Computed values

Sr₄Se₃S [P2/c] | r2SCAN+rVV10 | m_e* (DOS) 0.97 m0 | electron effective density of states (Nc) at 300 K 2.4e+19 per cm³ | energy separation to the next conduction band 0.00 eV | m_h* 0.87 m0 | effective hole mass for density of states calculations 1.4 m0 | hole effective density of states (Nv) at 300 K 4.4e+19 per cm³